First-principles data

Formula & Symmetry & Theory & Calculated TASK band gap indirectness (E_dir − Eg) [eV] \\
\hline
Ag3GeF7 & Cm & TASK & 0.31 \\
BaGa2O4 & P21 & TASK & 0.00 \\
rhombohedral In6MoO12 & #148 & TASK & 0.03 \\
rhombohedral AsN4Y3 & #160 & TASK & 0.81 \\
LaYSb2Se6 & P21/c & TASK & 0.00 \\
2H-MoSe2 & P63/mmc & TASK & 0.41 \\
BaCdGeS4 & Fdd2 & TASK & 0.00 \\
trigonal Ge2O6Sn & #162 & TASK & 0.04 \\
orthorhombic HgS4SiSr & #34 & TASK & 0.21 \\
rhombohedral Pt2S6Si & #148 & TASK & 0.18 \\
trigonal Ga2HgSe2Si6 & #164 & TASK & 0.53 \\
rhombohedral GaGePSi & #160 & TASK & 0.55 \\
tetragonal Be3Te4Zn & #121 & TASK & 0.27 \\
chalcopyrite-type CuN2P & - & TASK & 0.23 \\
HBO2 & Pna21 & TASK & 0.05 \\
trigonal Ga2InSe4 & #164 & TASK & 0.00 \\
Be3H2F4 & C2 & TASK & 0.03 \\
orthorhombic AlNO4Ti2 & #63 & TASK & 0.00 \\
Ba8Al16O31 & P1 & TASK & 0.07 \\
tetragonal BaCdGaNaS4 & #82 & TASK & 0.00 \\
hexagonal AlGa2P3 & #186 & TASK & 0.15 \\
triclinic CdHgI4 & #2 & TASK & 0.13 \\
CdSiP2 & Pna21 & TASK & 0.00 \\
orthorhombic BBeCCaN & #69 & TASK & 0.78 \\
tetragonal AgBaHSe & #129 & TASK & 0.00 \\
orthorhombic HfN4Zr2 & #74 & TASK & 0.19 \\
tetragonal O4SiZn2 & #122 & TASK & 0.11 \\
rhombohedral HfN8Zr5 & #166 & TASK & 0.20 \\
HgZnGeS4 & I-4 & TASK & 0.00 \\
hexagonal In2O7Zn4 & #194 & TASK & 0.00 \\
orthorhombic O5Ta2 & #59 & TASK & 0.61 \\
rhombohedral BInO2 & #161 & TASK & 0.39 \\